DFT results

Calculations on As_Al in aluminum nitride (charge -1, spin 1/2, about Cs symmetry, nucleus: Al with 4 N at 1.89 to 1.90 Å, 2.81 Å from the atom with the most spin, mean of 2 alike) with HSE (remark: this charge is never the stable one) yield an e²qQ/h of ²⁷Al of -1.68 MHz, an EFG asymmetry parameter η of 0.88, an integrated spin magnetization in the atom's Voronoi volume of 0.039 electrons, a p-orbital spin population in the atom's PAW sphere of 0.003 electrons and a d-projected spin magnetization within the atom's PAW sphere of 0.007 electrons. Calculations on an O atom (bonded to 1 In, 1 Ga and 2 Zn; 3.64 Å from the defect) at interstitial H (charge -1; as H on metal; nearest metals Zn at 1.9 Å, In at 1.9 Å, In at 2.1 Å, In at 3.2 Å and In at 3.3 Å) in amorphous oxide with a metal composition of In:Ga:Zn = 2:2:1 with LAK on r2SCAN geometries (remark: such values missed their lab check; a learned potential made the glass; usually not the lowest form at this charge) yield a C_Q(¹⁷O) of 4.12 MHz. With LAK on r2SCAN geometries, we obtain for an O atom (bonded to 2 In and 2 Ga at 1.90 to 2.26 Å) in amorphous InGaZnO4 of low density (5.53 g/cm³) (defect-free, quenched sample 8) (remark: such values missed their lab check; a learned potential made the glass) a C_Q(¹⁷O) of 2.03 MHz. Calculations on the reaction SiH4* + F* → SiH3* + HF* on Mo(111) with harmonic transition-state theory on RPBE//rev-vdW-DF2 (remark: the barrier may be far too high, as the path may not begin at the reactant's lowest pose; probably too high; only an estimate, as no saddle converged) yield a 200 °C forward rate constant per site at unit coverages, log10(k/s⁻¹) of 5.3, a 300 °C forward rate constant per site at unit coverages, log10(k/s⁻¹) of 6.6, a 400 °C forward rate constant per site at unit coverages, log10(k/s⁻¹) of 7.5 and a common logarithm of the rate constant of the back reaction in s⁻¹ per site, at 300 °C and unit coverages of 6.5. Calculations on the gas-phase reaction SiF2I2 → SiF2 + I2 with rev-vdW-DF2//PBE0-D3(BJ) (remark: not checked against measurements) yield a molar enthalpy of reaction at 298 K of 248.8 kJ mol⁻¹. Calculations on tetrakis(dimethylamido)molybdenum adsorbed on β-Si3N4(0001) with 6.0 OH and 6.0 NH per nm² (1.50 nm² cell) with transition-state theory on HSE06-D3(BJ)//r2SCAN+rVV10 (remark: not checked against measurements; the slab has a lower form) yield an Ea(molecular desorption, 250 °C) in the Arrhenius rate law of 0.88 eV, a log10 of the molecular desorption rate constant in s⁻¹ at 150 °C of 7.3, a log10 of the molecular desorption rate constant in s⁻¹ at 250 °C of 9.4, a log10 of the molecular desorption rate constant in s⁻¹ at 350 °C of 10.7 and a log10 of the molecular desorption rate constant in s⁻¹ at 450 °C of 11.7. With RPBE//PBE0-D3(BJ), we obtain for the gas-phase reaction Ni(CH2CHCH2)Cp → NiHCp + CH2CCH2 (remark: the same calculation in ωB97M-V missed its lab check on main-group barriers; the saddle lies below the separated products; a bond opens before this saddle, over an unknown barrier; the products need a change of spin) a transition-state enthalpy relative to reactants at 298 K, one step of 121.5 kJ mol⁻¹. With PBE0-D3(BJ)//ωB97X-D3(BJ), we obtain for the gas-phase dissociative electron attachment e⁻ + Mo(O)Et → MoEt⁻ + O (remark: not checked against measurements) a 0 K thermochemical limit for the reaction of 5.52 eV. With scalar-relativistic r2SCAN, we obtain for a free pair of neutral scandium and rhenium atoms (most stable electronic state found) a highest occupied orbital eigenvalue εH at 0.7 Å of -4.26 eV, a highest occupied orbital eigenvalue εH at 0.8 Å of -5.02 eV, a highest occupied orbital eigenvalue εH at 0.9 Å of -6.10 eV, a highest occupied orbital eigenvalue εH at 1 Å of -5.56 eV, a highest occupied orbital eigenvalue εH at 1.1 Å of -5.22 eV and a highest occupied orbital eigenvalue εH at 1.2 Å of -4.63 eV. Calculations on H2S adsorbed on F-terminated Si(111), with one F on each top Si atom (adsorbed without dissociation, 0.87/nm²) with RPA+rSE@PBEsol//r2SCAN+rVV10 (remark: not checked against measurements; an idealized termination) yield an E_slab+ads − E_slab − E_ads,free of -0.18 eV. With r²SCAN, we obtain for a V_O-Ga_Zr pair in baddeleyite (zirconium dioxide) (q = +1, 3-fold coordinated O site, host O–Zr bond lengths 2.05–2.16 Å) (remark: such values missed their lab check, which had only other elements) an initial-state chemical shift of the zirconium 3d binding energy for one atom 2.7 Å from the centre of the defect, referenced to the perfect lattice of 0.37 eV, an initial-state chemical shift of the zirconium 3d binding energy for one atom 2.8 Å from the centre of the defect, referenced to the perfect lattice of 0.29 eV, an initial-state chemical shift of the zirconium 3d binding energy for one atom 3.7 Å from the centre of the defect, referenced to the perfect lattice of 0.38 eV, an initial-state ΔEB(Zr 3d), defective minus perfect crystal, for a single atom 4.0 Å from the defect centre (lower signed value of 2 site types there) of 0.03 eV and an initial-state Zr 3d core-level binding energy shift relative to the pristine crystal for an atom 4.0 Å from the defect center (higher value of 2 inequivalent site types at that distance) of 0.38 eV. With LC-ωPBE-D3(BJ)/SMD//B3LYP-D4, we obtain for the breaking of the Si-N bond by OH⁻(aq) in SiN_x modeled as the cluster Si(NH2)3-NHSi(NH2)3 (plus 3 explicit H2O, etchant conc. 1 M, proceeding associatively) (remark: this method missed its lab check) a complexation free energy at 25 °C (reactant complex minus separated reactants) of 26.8 kJ mol⁻¹, a Gibbs free energy of the first transition state (Si-O bond formation) relative to the separated reactants at 25 °C of 77.6 kJ mol⁻¹, a ΔG(INT1, adduct) at 25 °C relative to separated reactants of 49.9 kJ mol⁻¹, a Gibbs free energy of the second intermediate (adduct) relative to the separated reactants at 25 °C of 24.6 kJ mol⁻¹, a G(TS3, H transfer) − G(isolated reactants) at 25 °C of 57.6 kJ mol⁻¹ and a relative Gibbs energy of intermediate 3 (adduct, 25 °C, separated reactants = 0) of 58.3 kJ mol⁻¹. Calculations on F2 adsorbed on amorphous HfO2 with 6.7 OH per nm² (coverage 0.84 per nm², reacted: split into 2 × F (on Hf), 1 F-F bond opened) with r2SCAN+rVV10 (remark: not checked against measurements; one small patch, and a learned potential made the glass) yield a reactive adsorption energy E_ads vs. gas-phase adsorbate (more negative = stronger binding) of -4.01 eV. Calculations on the vaporization of solid ZnCl2 to ZnCl2(g) (framework structure, space group P21/c, 12 formula units per primitive cell) with PBE0-D4//rev-vdW-DF2 (remark: the same calculation in rev-vdW-DF2 missed its lab check on differences between like compounds) yield a static sublimation energy without vibrational contributions of 146.7 kJ mol⁻¹, a ΔH_sub(298 K) of 143.3 kJ mol⁻¹ and a D4 dispersion correction to the static sublimation energy of 49.9 kJ mol⁻¹. With optB88-vdW//rev-vdW-DF2, we obtain for chain-C6 adsorbed on Ru(0001) (chain-C6: a chain of bare carbon atoms) (remark: the same calculation in rev-vdW-DF2 missed its lab check) a formation energy referenced to gas-phase CH4 and H2 of 9.26 eV. Calculations on P adsorbed on free-standing single-layer 2H-MoTe2 with HSE (remark: the spin is unsure; such sites, shapes and spins missed their lab check) yield a total magnetic moment (spin only) in charge state +1 of 2 Bohr magnetons. With RPBE//r2SCAN+rVV10, we obtain for the reaction Ga(CH3)* + F* + Al(CH3)3(g) → Ga(CH3)2* + AlF(CH3)2(g) at a top Ga atom (originally bonded to 3 F and 2 O) on fluorinated β-phase Ga2O3(010) with 11.6 F per square nanometre (lateral cell area of 1.37 nm²) (remark: not checked against measurements; a state may be metastable; the surface is metastable, as it has a lower form) a ΔE_rxn for the ligand-uptake step of -0.96 eV. Calculations on tetragonal (P42/nmc) Hf0.5Zr0.5O2 co-doped with 3.12 at.% Sc and 3.12 at.% Ta (cation basis) (cell and ions relaxed to zero stress, single Hf15Zr15ScTaO64 SQS cell) with DFT-LDA (remark: the same calculation in r2SCAN+rVV10 missed its lab check; functionals disagree widely) yield a ⟨ε^S⟩, static relative permittivity of 53.9, a lowest eigenvalue of the clamped static dielectric tensor of 19.3, a middle eigenvalue of the static dielectric tensor at fixed strain of 68.9 and a greatest principal value of the static relative permittivity tensor at zero strain change of 73.4. Calculations on gaseous GeCl4 (name: germanium tetrachloride) with ωB97M-V//ωB97X-D3(BJ) yield a Cl 3p weight in the hole orbital created by vertical ionization of 100 % and an rms radius of the orbital vacated by ionization without geometry relaxation of 2.2 Å. Calculations on InAs (space group F-43m) doped with 2.8×10²⁰ cm⁻³ Zn occupying 1.56% of the In sublattice (neutral dopant repeated periodically, cell clamped at the dopant-free r2SCAN+rVV10 lattice, SO coupling ignored) with LAK on r2SCAN geometries (remark: not checked against measurements) yield a depth of the Fermi level below the VBM (pristine host, same hole density, compensating jellium) of 0.111 eV. Calculations on P21/c Hf0.5Zr0.5O2 with 3.12% of the cations replaced by Ge (cell and ions relaxed to zero stress, single Zr16Hf15GeO64 SQS cell) with r2SCAN+rVV10 yield an average effective coordination number of O of 3.4 and a mean interatomic distance from O to its bonded neighbors of 2.124 Å. Calculations on Nd-substituted polar orthorhombic Hf0.5Zr0.5O2 with Nd on 12.5% of cation sites and 3.12% of the O sites vacant to compensate it (cell and ions relaxed to zero stress, single Hf14Zr14Nd4O62 SQS cell) with GGA-PBEsol yield a ⟨ε^S⟩, static relative permittivity of 26.2, a static dielectric constant along the long a axis at fixed strain of 22.5, a static dielectric constant along b at fixed strain of 26.8 and a static dielectric tensor component ε33 at fixed strain, with 3 along the polar axis c of 29.2. With r2SCAN+rVV10, we obtain for the etch step (*Ge)2GeF2 + HCl(g) → (*Ge)GeClF2 + *GeH (HCl breaking the Ge-Ge back bond; once the site has reacted with 1 HF) on Ge(100)-2×1 with the dangling bond of every dimer atom saturated by one H (periodic slab with a lateral area of 1.28 nm²) a Ge-Cl distance at the transition state (a bond that the reaction forms) of 2.50 Å, a Ge-H distance at the transition state (a bond that the reaction forms) of 1.89 Å, a scissile Cl–H bond length in the transition structure of 1.54 Å, a scissile Ge–Ge bond length in the transition-state geometry of 2.85 Å and a TS imaginary frequency (lower bound) of 770 cm-1. With r²SCAN, we obtain for a Zn atom (bonded to 4 O; 2.96 Å from the defect) at interstitial H (charge +1; as a hydroxyl; nearest metals Zn at 2.6 Å, Zn at 2.7 Å, Zn at 2.8 Å, Zn at 3.0 Å and Zn at 3.0 Å) in non-crystalline Ga-Zn oxide of metal composition Ga:Zn = 1:5 (remark: not checked against measurements; a learned potential made the glass; includes a lasting rearrangement of the glass; without the cell's charged background, about 0.2 eV higher per unit of positive charge; with the core hole its sign may differ) an initial-state zinc 1s core-electron binding energy minus its mean value in the film without defects of -0.27 eV and an initial-state Zn 1s core-level shift (CLS) from the same atom's binding energy in the pristine structure of -0.02 eV. Calculations on N on O's site next to N on O's site in rutile SnO2 (P42/mnm) (in its lowest form at each charge) with r²SCAN (remark: not checked against measurements) yield a defect relaxation volume for q = 0 of 6.0 Å^3. Calculations on an O atom (bonded to 1 Ga and 3 Zn; 3.80 Å from the defect) at an O vacancy holding two H (charge 0; as two H on metals; the missing O was bonded to 2 Ga and 1 Zn; nearest metals Ga at 1.8 Å, Zn at 2.0 Å, Zn at 2.5 Å, Zn at 2.6 Å and Zn at 3.5 Å) in amorphous Ga-Zn oxide (Ga:Zn = 1:2) with HSE06 on r2SCAN geometries (remark: such values missed their lab check; a learned potential made the glass; includes a lasting rearrangement of the glass) yield a C_Q(¹⁷O) of 3.06 MHz. With ωB97M-V//ωB97X-D3(BJ), we obtain for the loss of Cl⁻ from IrClBr3 on gas-phase electron attachment to leave neutral IrBr3 (remark: not checked against measurements; a ground state's spin is unsure) a 0 K thermochemical limit for the reaction of -1.37 eV. Calculations on the reaction Si-Si + HF → Si-F + H-Si of one molecule with one Si-Si bond in amorphous SiO_x network with stoichiometry x = 1.75 (represented by Si40O70) (at the bond with the lowest TS energy found) with PBE0-D3(BJ) on r2SCAN+rVV10 geometries (remark: barely checked against measurements; the glass is a bond-switching model; probably about 0.2 eV too low, to judge by coupled cluster on molecules; a higher saddle may lie on the way) yield a barrier height from the molecule's lowest-energy configuration adjacent to the bond of 1.69 eV. Calculations on the reaction H2O* + O* → 2 OH* on Mo/Si-terminated tetragonal MoSi2(110) with r2SCAN+rVV10//rev-vdW-DF2 (remark: the same calculation in rev-vdW-DF2 missed its lab check; a lower minimum lies just before the saddle) yield an activation energy relative to the separately adsorbed reactants of 0.30 eV. With HSE, we obtain for O on As's site in zinc-blende GaAs (F-43m) (charge 0, spin 1/2, about C3v symmetry, nucleus: As with 4 Ga at 2.45 to 2.51 Å, 4.57 Å from the atom with the most spin, mean of 6 alike) (remark: this charge is never the stable one) a quadrupole coupling constant e²qQ/h of ⁷⁵As of 31.5 MHz, an EFG asymmetry parameter η of 0.23, an integrated spin magnetization in the atom's Voronoi volume of 0.007 electrons and a p-orbital spin population in the atom's PAW sphere of 0.002 electrons. Calculations on the reaction Co(NMe2)* + Cl* → Co vacancy + CoCl(NMe2)(g) at a top Co atom (originally bonded to 5 Cl) on CoCl2(10-14) (1.49 nm² cell) with HSE06-D3(BJ)//r2SCAN+rVV10 (remark: not checked against measurements) yield an E_des of the etch product of 3.28 eV. With r2SCAN with half a core hole, we obtain for an O atom (neighbours Zn at 1.93 Å (which has 4 O), Zn at 1.98 Å (4 O), Zn at 2.05 Å (5 O), In at 2.09 Å (6 O)) in non-crystalline In-Zn oxide of metal composition In:Zn = 1:3 (defect-free, melt-quenched sample 1, broadened by 1 eV, energy scale aligned to the experimental peak of ZnO) (remark: such values missed their lab check; a learned potential made the glass) an O K-edge absorption threshold (taken at a cross-section of 0.25 Mb) of 531.78 eV, an O K-edge XAS intensity-weighted average energy (IWAE, 528–548 eV) of 538.97 eV, a 1st peak energy in O K-XANES (of 3 peaks) of 534.5 eV, an energy position of oxygen K-edge XANES peak 2 of 3 of 537.0 eV and an oxygen K-edge NEXAFS peak position (3rd peak out of 3) of 538.3 eV.